hexagonal LaAg$_3$Zn$_2$(10$\bar{1}$0) slab [P6$_3$/mmc], 7.9 Å film | vdW-DF-C09 (remark: doubtful: the cells may differ in a second way, such as a distortion that only some of them made, so their differences needn't come from the stated change) | work function: 3.82 eV
monoclinic Na$_2$IrO$_4$(001) slab [C2/m], 5.2 Å film | r2SCAN | net spin moment: 0.14 Bohr magnetons per atom
orthorhombic HfZr$_3$NbN$_5$(010) slab [Imm2], 6.8 Å film | PBEsol | surface energy: 1.61 J/m2
NbW2AlN4 [P3m1], (11-20) surface, 6.0 Å film | r2SCAN+SOC (remark: doubtful: the gap is so narrow that the bands may be crossed or inverted) | computed direct gap E$_g$,dir: 0.182 eV
Mn2AlO6 [P-31m] | optPBE-vdW (remark: doubtful: it includes the strain energy of another functional's geometry) | formation energy per atom: -2.13 eV/atom
NbPtCu, film with its surfaces parallel to the (11$\bar{2}$0) planes, about 9 Å thick, with Li for the outermost Cu | HSE06 | mean density of states in a window of roughly ±0.2 eV centred on E$_F$: 0.725 states/eV per atom
monoclinic InGeS$_3$ [C2/m], freestanding sheet, 1 layer | r2SCAN+D3(BJ) | average distance from each atom to its closest neighbor: 2.310 Å | thickness t measured between outermost atomic centres: 8.622 Å | lattice parameter along the a axis: 3.616 Å | cell parameter along the b axis: 12.24 Å
triclinic Na$_2$MgH$_4$S$_2$O$_8$ [P$\bar{1}$], As-for-O substitution (site 4 of 4), 1 in 16 | HSE06+D3(BJ) | computed maximum bandgap in the neighbourhood of the Fermi energy: 2.204 eV | computed HOMO-LUMO energy gap ΔE$_{HL}$: 1.786 eV | cell spin magnetic moment: 1 μB | largest on-site spin moment: 0.362 μB